DFT results

| Compound | Functional | Remark | Result |
|---|---|---|---|
| gas-phase reaction Mn(EtCp)2 + NH3 → Mn(EtCp)(NH2) + EtCpH | ωB97M-V//PBE0-D3(BJ) | not checked against measurements; the functionals disagree widely; a ground state's spin is unsure | enthalpy change of the reaction at 298 K 85.6 kJ/mol; reaction free energy at 298 K and 1 bar 54 kJ/mol; reaction free energy at 500 K and 1 bar 34 kJ/mol; reaction free energy at 700 K and 1 bar 15 kJ/mol |
| formation of In(SiH2F)F2 from InF3 and SiH2 via gas-phase insertion | ωB97M-V//ωB97X-D3(BJ) | - | ΔH of reaction at 298 K -353.4 kJ/mol; ΔGr at 1 bar and 100 °C -301.1 kJ/mol; ΔGr at 1 bar and 200 °C -286.3 kJ/mol; ΔGr at 1 bar and 300 °C -271.5 kJ/mol; ΔGr at 1 bar and 400 °C -256.7 kJ/mol |